Simulation summary

Within r²SCAN+rVV10, the reaction O-GaMe2* + O3 → O-GaMe(OOOMe)* (oxidant's insertion; following O-H* + GaMe3 → O-GaMe2* + CH4; the grafted Ga is bonded to one O and one OH of the surface) on α-cristobalite SiO2(101) with 4.9 single Si-OH groups per nm² (periodic surface cell, 1.63 nm²) (remark: not checked against measurements; a higher saddle may lie on the way; a lower path may exist; one determinant describes ozone poorly; the saddle covers only a later part of the step; the saddle may be that of another motion) is found to have an Ea (relative to the path's starting point) of 0.02 eV and an apparent barrier referenced to separated reactants of -0.73 eV.